alpha-quartz SiO2 in P3221, Mg on Si's site next to P on Si's site, in its lowest form at each charge
functional: HSEsol
remark: its two charges lie on unlike sites or axes; not checked against measurements
charge-state transition level (0/-1) referenced to the VBM: 2.14 eV
pressure coefficient of the energy separation from the VBM up to the (0/-1) level: 16 meV/GPa
pressure derivative of the (0/-1) level depth below the conduction-band minimum: 88 meV/GPa

the gas-phase ion-pair formation e⁻ + SiCl(NMe2) → SiCl⁻ + NMe2⁺ (rearranged) + e⁻
functional: B2GP-PLYP-D3(BJ)//ωB97X-D3(BJ)
remark: not checked against measurements
thermochemical threshold at 0 K: 8.62 eV

reaction of adsorbed cyclo[C(CH2CH3)(O)CHCCHCH] with adsorbed O to adsorbed cyclo[C(CH2CH3)(O)CHCCCH] and OH on Ir(100)
functional: r2SCAN+rVV10//rev-vdW-DF2
remark: not checked against measurements
reaction energy with each species adsorbed separately: -0.15 eV

α-quartz GeO2 in P3_121, no. 152, Y_{Ge}–H_{i}, charge +1, spin 1/2, about C1 symmetry, nucleus: O with 1 Ge at 1.70 Å and 1 Y at 2.06 Å, 3.0 Å from the atom with the most spin
functional: r2SCAN on HSE06 geometries
remark: a lower, rearranged state exists
electric quadrupole interaction constant eQV_zz/h of O-17: -5.59 MHz
spin-up minus spin-down electron count in the atom's Voronoi cell: 0.036 electrons

hafnon (HfSiO4), B_{Si}–F_{O}, charge +1, spin 1/2, about Cs symmetry, nucleus: O with 1 Si at 1.63 Å and 2 Hf at 2.09 to 2.34 Å, 2.85 Å from the atom with the most spin, mean of 2 alike
functional: HSE06
isotropic ¹⁷O hyperfine constant A_iso: -3.37 MHz
¹⁷O dipolar hyperfine coupling T (A∥ = a_iso + 2T): -3.63 MHz
spin-up minus spin-down electron count in the atom's Voronoi cell: 0.019 electrons
integrated s spin density inside the atomic PAW sphere: 0.001 electrons
p-projected spin magnetization within the atom's PAW sphere: 0.017 electrons

a-InGaZnO (In:Ga:Zn = 2:1:3), O atom (of a hydroxyl; neighbours Zn at 1.98 Å (which has 4 O), In at 2.17 Å (6 O), Zn at 2.19 Å (5 O); H at 1.013 Å; 1.01 Å from the defect) at interstitial H (charge +1; as a hydroxyl; nearest metals Zn at 2.4 Å, Zn at 2.5 Å, In at 2.5 Å, Ga at 2.7 Å and In at 2.7 Å)
functional: HSE06 on r2SCAN geometries
remark: such values missed their lab check; a learned potential made the glass; includes a lasting rearrangement of the glass
¹⁷O quadrupole coupling constant (C_Q): 4.80 MHz
EFG asymmetry parameter η: 0.14

a free-standing (0001) film of 7 cation layers cut from wurtzite (P63mc) AlN, 2×2 cell, with 3 × (OH⁻ added on the positive face and H⁺ added on the negative face), doped with 1 Y for Al per 33 Å² cell, dopants in the outermost cation layer at the polarization's positive face
functional: r2SCAN on r2SCAN+rVV10 geometries
remark: not checked against measurements; includes a lasting rearrangement of the host; sensitive to the arrangement of H
doping-induced change in the vacuum level difference (positive polar surface minus negative polar surface): -0.14 eV

ferroelectric o-phase (Pca21) Hf0.5Zr0.5O2 (001) layer between two grounded Mo (110) contacts, 8 cation planes thick, ordered alloy, bcc Mo strained to fit the film, abrupt single-domain model, polarization counted from cubic fluorite, polarized from bottom to top, with one O vacancy between cation planes 7 and 8 from the bottom, on a site that is threefold in the bulk, one per 79 Å², neutral cell
functional: r2SCAN+rVV10
remark: not checked against measurements
E_f(vacancy) (vs. O2 at 0 K, uncorrected): 6.23 eV
number of electrons donated by the defect to the bottom electrode's own atoms (Bader analysis): 0.02
defect-to-top-electrode electron transfer (Bader, electrode atoms only): -0.01

CH2NH* dissociation to CH2N* + H* on the RuAl(110) surface exposing both Al and Ru
functional: harmonic transition-state theory on r2SCAN+rVV10//rev-vdW-DF2
remark: the same calculation in rev-vdW-DF2 missed its lab check on barriers; the slab's lower magnetic state isn't used
log10 k_f(200 °C) in s⁻¹: 6.7
log10 k_f(300 °C) in s⁻¹: 7.9
log10 k_f(400 °C) in s⁻¹: 8.7
log10 k_b (s⁻¹ per site, unit coverages) at 300 °C: 1.5
common logarithm of the reaction probability per molecule striking the surface from the gas at 300 °C: 0.0

reactant-side complex in the gas-phase protolytic ligand exchange RhCl(PF3)2 + CH3CH(CH3)OH → Rh(CH3CH(CH3)O)(PF3)2 + HCl, singlet
functional: PW6B95-D3(BJ)//ωB97X-D3(BJ)
remark: not checked against measurements
enthalpy relative to the separated reactants at 298 K: -116.1 kJ mol⁻¹

the reaction SiH2Cl2* → SiH2Cl* + Cl* on Si-terminated PtSi(011) (axes b < a < c) precovered with 5.1 F per nm², 1.58 nm² cell
functional: RPBE//rev-vdW-DF2
apparent activation barrier, referenced to the gas-phase reactant: 2.74 eV

amorphous Ga2O3, O atom (neighbours Ga at 1.85 Å (which has 4 O), Ga at 1.87 Å (4 O), Ga at 1.95 Å (5 O); 3.12 Å from the defect) at an O vacancy (charge 0; the missing O was bonded to 3 Ga; nearest metals Ga at 1.6 Å, Ga at 1.7 Å, Ga at 1.8 Å, Ga at 3.2 Å and Ga at 3.4 Å)
functional: r2SCAN with a full core hole
remark: such values missed their lab check; a learned potential made the glass
O K-edge XAS onset shift vs. the same atom in the defect-free structure: -0.03 eV
ΔE_centroid (O K-edge XAS, relative to the same atom without the defect): -0.06 eV

Sc-substituted polar orthorhombic HfO2 with Sc on 12.5% of cation sites and 3.12% of the O sites vacant to compensate it, clamped to the polar phase's (111) plane at -2% biaxial strain, in its own lowest orientation, one quasi-random Hf28Sc4O62 cell
functional: r2SCAN+rVV10
remark: not checked against measurements
energy relative to the polar o-phase (Pca2_1) film: -1.1 meV per formula unit

gaseous PtH(CH2CHCH2)2(GeH3)
functional: ωB97X-D3(BJ)
dipole moment: 3.31 D

amorphous Ga-Zn mixed oxide with a molar Ga-to-Zn ratio of 1:1, 36 Ga atoms, defect-free, quenched sample 6
functional: r2SCAN with semicore states
remark: such values missed their lab check; a learned potential made the glass
average absolute nuclear quadrupole coupling constant C_Q of ⁷¹Ga across all sites: 16.3 MHz
site-averaged magnitude of the ⁷¹Ga NMR quadrupolar coupling C_Q (32 sites with 4 O in the first coordination shell): 16.5 MHz
site-averaged magnitude of the ⁷¹Ga NMR quadrupolar coupling C_Q (4 sites with 5 O in the first coordination shell): 14.7 MHz

amorphous In-Zn oxide (In:Zn = 1:2), O atom (bonded to 4 In; 2.88 Å from the defect) at interstitial H (charge +1; as a hydroxyl; nearest metals Zn at 2.4 Å, Zn at 2.5 Å, Zn at 2.5 Å, In at 2.6 Å and Zn at 2.6 Å)
functional: r2SCAN
remark: such values missed their lab check; a learned potential made the glass
¹⁷O quadrupole coupling constant (C_Q): 1.76 MHz
EFG asymmetry parameter η: 0.12

first transition state in the aqueous cleavage of the Si-C bond of SiF3-C2H5 (a cluster model of a low-k film, as made or after a plasma) by OH⁻, 3 further explicit waters, etchant at 1 mol/L, associative path; at this point: Si-O forms and H transfer
functional: B3LYP-D4/C-PCM
length of the Si–C bond to the leaving group: 1.828 angstrom
modulus of the imaginary frequency ω_i: 32 1/cm
length of the partially formed Si-O bond: 3.021 angstrom
∠(forming bond, bond to LG): 80 deg

wurtzite-type AlN with magnesium substituted on 8.33% and titanium on 8.33% of the cation sites, (0001) film at -2% biaxial strain, one quasi-random Al40Mg4Ti4N48 cell, lowest unconstrained path found for polarization reversal in 48 formula units
functional: r2SCAN+rVV10
transition-state cell volume normalised by the number of cation sites: 21.20 Å^3
c/a ratio at the transition state: 1.669
computed bandgap (at the transition state): 2.29 eV

amorphous Ga-Zn mixed oxide with a molar Ga-to-Zn ratio of 1:5, O atom (bonded to 1 Ga and 3 Zn; 3.36 Å from the defect) at an O vacancy holding one H (charge +1; as H on metal; the missing O was bonded to 1 Ga and 2 Zn; nearest metals Zn at 1.7 Å, Zn at 1.9 Å, Ga at 2.4 Å, Zn at 2.8 Å and Zn at 2.8 Å)
functional: r2SCAN
remark: not checked against measurements; a learned potential made the glass; without the cell's charged background, about 0.2 eV higher per unit of positive charge; with the core hole its sign may differ
ΔE_B(O 1s, initial state) with respect to the pristine-film O average: 0.52 eV
initial-state oxygen 1s core-electron binding energy minus that of the same atom without the defect: 0.03 eV

dissociation of adsorbed RhH(CO)4 into adsorbed Rh(CO)4 and H on O-precovered Rh(111) (7.9 O atoms per nm²), 1.01 nm² cell
functional: r2SCAN+rVV10//rev-vdW-DF2
remark: the same calculation in rev-vdW-DF2 missed its lab check on clean surfaces' barriers; a ligand is bound by another atom than usual; the layer rearranges into a higher form than its reference, and a lower one may exist; an adsorbed state may be short-lived; it may split as it lands; the search may have missed a lower arrangement of the layer; the saddle is mainly another motion than the bond's breaking; the slab's lower magnetic state isn't used
activation energy from the adsorbed reactant: 0.20 eV

pristine (110) face of RuO2, ordered monolayer of the amine C8H19N (R-NH2 → RNH2*, R = octyl), 5.1 molecules per nm², 2 per cell
functional: r2SCAN+rVV10 on rev-vdW-DF2 geometries
remark: not checked against measurements; r2SCAN+rVV10's magnetism here may be an artefact; without spin, though the layer may be magnetic
ΔE_rxn per molecule (vs uncoated surface + gas, negative if favourable): -2.10 eV

three-Ga-backed N dangling-bond trap near the Al2O3-on-Al0.25Ga0.75N(0001) interface, 1.0 Å into the Al0.25Ga0.75N from interface 2, the N face, (000-1), of Al0.25Ga0.75N against Al2O3, total charge 0, reaction: N-H → bare N + H on a nearby anion
functional: r2SCAN + transition-state theory with a kT/h prefactor
remark: one path at one site in one model; not checked against measurements
lg(k_f/s⁻¹), ZPE-corrected, at 125 °C: -7.3
lg(k_f/s⁻¹), ZPE-corrected, at 400 °C: 1.2

substrate-free ZrO2 film 6 cation layers thick, cut parallel to the (101) plane of the tetragonal P42/nmc crystal, indexed on a 3.6 × 3.6 × 5.2 Å cell, bare, doped with 2 La for Zr and 1 O vacancy per 45 Å² cell, dopants in the outermost cation layer
functional: r2SCAN+rVV10
remark: not checked against measurements
mean doping-induced bond-vector change in cation layer 1 from the dopant-side face: 0.44 angstrom
mean doping-induced bond-vector change in cation layer 2 from the dopant-side face: 0.43 angstrom
mean doping-induced bond-vector change in cation layer 3 from the dopant-side face: 0.10 angstrom
mean doping-induced bond-vector change in cation layer 4 from the dopant-side face: 0.03 angstrom
mean doping-induced bond-vector change in cation layer 5 from the dopant-side face: 0.02 angstrom
mean doping-induced bond-vector change in cation layer 6 from the dopant-side face: 0.05 angstrom

amorphous Ga-Zn mixed oxide with a molar Ga-to-Zn ratio of 1:2, Zn atom (bonded to 4 O; 3.38 Å from the defect) at an O vacancy (charge 0; the missing O was bonded to 1 Ga and 3 Zn; nearest metals Ga at 1.4 Å, Zn at 1.6 Å, Zn at 2.2 Å, Zn at 2.3 Å and Zn at 3.2 Å)
functional: r2SCAN
remark: such values missed their lab check; a learned potential made the glass
⁶⁷Zn NMR quadrupolar coupling parameter C_Q: 8.7 MHz
EFG asymmetry parameter η: 0.48

aqueous conversion of [Pd(C2H7NO)2]²⁺ (square planar, singlet, ligand bound by 2 alcohol OH and 2 amine N, protonated at coordinated alcohol O ×2) to [Pd(C2H7NO)2(H2O)2]²⁺ (square planar, singlet, ligand bound by 2 amine N, protonated at alcohol O ×2), balanced by liquid water; ligand, in any protonation state: ethanolamine
functional: LC-ωPBE-D3(BJ)/SMD//B3LYP-D4 with no outer waters
remark: not checked against measurements
standard-state Gibbs free energy change (25 °C): 24.0 kJ mol⁻¹

Ca-Sn codoped zincblende AlN with 8.33% and 8.33% of the cations replaced, respectively, stress-free, one quasi-random Al40Ca4Sn4N48 cell
functional: r2SCAN+rVV10
remark: not checked against measurements
energy relative to the wurtzite-type (B4) structure: 36.9 meV per formula unit

HfZrO4 in Pc, W on Hf's site next to Y on Hf's site, polar orthorhombic phase, Hf and Zr in alternate (001) planes, charge 0, spin 1/2, about C1 symmetry, nucleus: O with 1 W at 2.00 Å, 2 Zr at 2.15 to 2.27 Å and 1 Hf at 2.36 Å, 2.0 Å from the atom with the most spin
functional: r2SCAN on HSE06 geometries
electric quadrupole interaction constant eQV_zz/h of O-17: -2.66 MHz
spin-up minus spin-down electron count in the atom's Voronoi cell: 0.027 electrons

bare molybdenum (110) substrate, band of the rock of CH3 bonded to C (mixed with the wag of CH2 bonded to C and three Mo; C-C stretch of CH3 bonded to C; the higher in wavenumber of 2 such; one mode per cell) at the reacting site before the step Et* → CH2=CH2* + H* (earlier: Et is adsorbed alone), 1.1 nm² cell
functional: r2SCAN+rVV10
remark: not checked against measurements
infrared intensity per cell for polarization perpendicular to the surface: 0.0 km/mol

ZrSiO4 in I41/amd, Ti on Si's site
functional: r2SCAN
remark: this charge state isn't settled
titanium Bader net charge at a total defect charge of +2: 2.21 e
titanium Bader net charge at a total defect charge of 0: 2.23 e
titanium Bader net charge at a total defect charge of -1: 2.00 e

w-AlN, Ir_{Al} center, net spin 2 μB at charge 0 and 3 μB at charge -1
functional: r2SCAN
mass-weighted atomic displacement between the relaxed 0 and -1 charge states: 4.74 amu^½ Å
max. atomic displacement, 0/-1: 0.33 angstrom

Au_ad on free-standing ML 2H-WS2 at 2% tensile biaxial strain
functional: r2SCAN+rVV10 + spin-orbit coupling
remark: such values missed their lab check
charge-state transition level (+1/0) referenced to the VBM: 0.14 eV
charge-state transition level (+1/0) under the CBM: 1.29 eV
CTL (+1/0) w.r.t. vacuum: -5.66 eV
charge-state transition level (0/-1) referenced to the VBM: 1.74 eV
charge-state transition level (0/-1) under the CBM: -0.31 eV
CTL (0/-1) w.r.t. vacuum: -4.05 eV

4H-SiC in P6_3mc, no. 186, S_{C}–C_{i}, on the quasi-cubic site of C, net spin 1 μB at charge +3 and 0 μB at charge +2, in a metastable form at charge +2
functional: HSE06
remark: the pair isn't bound at some charges
charge-state transition level (+3/+2) referenced to the VBM: 0.64 eV
charge-state transition level (+3/+2) under the CBM: 2.50 eV